Simulation summary

PBEsol (partly with r²SCAN force constants) + T-matrix and Boltzmann transport predicts that interstitial zinc (Zn(i)) in zinc-blende SiC (charge +2, no free-carrier scattering) (remark: the same calculation in r2SCAN missed its lab check on dopants that give free carriers; the defect's scattering is probably a little low; may not be converged in the phonon mesh) has a number density of defects degrading the 300 K lattice thermal conductivity by 10% of 2.3e+18 cm⁻³ and a number density of defects degrading the 300 K lattice thermal conductivity by 50% of 4.9e+19 cm⁻³.